1. CoSrGe$_{3}$ (space group I4mm, tetragonal), compare: mixture: RPBE V$_{RPBE}$ 19.86 Å^3/atom, E$_{form}$ (GGA-RPBE) -0.353 eV per atom
2. Ga$_{7}$Cu$_{2}$Rh (space group P4/mnc, tetragonal), compare: mixture: RPBE V$_{RPBE}$ 16.50 Å^3/atom, E$_{form}$ (GGA-RPBE) -0.207 eV per atom
3. ZrSc$_{3}$O (space group Cm, monoclinic), compare: mixture: RPBE V$_{RPBE}$ 19.79 Å^3/atom, E$_{form}$ (GGA-RPBE) -1.076 eV per atom, largest atomic magnetic moment calculated with the RPBE functional 0.00 μB